a (100)-oriented YFe2BSi surface [I4mm, tetragonal] (t_film = 7.4 Å) was studied in DFT-HSE06, where its density of states within about 0.2 eV of the Fermi level equals 0.346 states/eV per atom, its spin polarisation near the Fermi level equals 28.58 % and its largest spin moment on one atom equals 2.886 μB. The (110) surface of YPt2Ge [Pnma] (7.6 Å film) was studied in BLYP, where its density of states within about 0.2 eV of the Fermi level equals 0.441 states/eV per atom. Within vdW-DF3-opt1, a (110)-oriented V5RhPt4 surface [P4/mmm, tetragonal] (t_film = 7.6 Å) is found to have a density of states within about 0.2 eV of the Fermi level of 1.368 states/eV per atom. Within DFT-r2SCAN, a (001)-oriented YRuO4 surface [P21/c, monoclinic] (t_film = 7.2 Å) is found to have a density of states within about 0.2 eV of the Fermi level of 0.392 states/eV per atom. Within HISS, a (111)-oriented L12 MnPd3 surface (t_film = 11.1 Å) (remark: doubtful) is found to have a density of states within about 0.2 eV of the Fermi level of 0.295 states/eV per atom. Within DFT-PBEsol, a (100)-oriented Sr2Ag2Ga surface [C2/c, monoclinic] (t_film = 20.0 Å) is found to have a density of states within about 0.2 eV of the Fermi level of 0.608 states/eV per atom. Within optPBE-vdW, Sc3PdO [Cmcm, orthorhombic] is found to have a density of states within about 0.2 eV of the Fermi level of 0.858 states/eV per atom. Within DFT-PBEsol, a (110)-oriented Cr2Al3 surface [P4132, cubic] (t_film = 9.1 Å) is found to have a density of states within about 0.2 eV of the Fermi level of 0.852 states/eV per atom. Within DFT (LDA), MoPt2 [Immm, orthorhombic] is found to have a density of states within about 0.2 eV of the Fermi level of 0.628 states/eV per atom and a mean Fermi velocity of 5.227 10⁵ m/s. Within DFT-r2SCAN, a (110)-oriented Rh3Cu4 surface [I4/mmm, tetragonal] (t_film = 5.7 Å) is found to have a density of states within about 0.2 eV of the Fermi level of 1.371 states/eV per atom. Nb4GaC2P [P-6m2, hexagonal] was studied in DFT-r2SCAN, where its density of states within about 0.2 eV of the Fermi level equals 0.359 states/eV per atom. The (10-10) surface of LaScPt2Ge2 [P-3m1] (15.1 Å film) was studied in DFT-r2SCAN, where its density of states within about 0.2 eV of the Fermi level equals 0.480 states/eV per atom.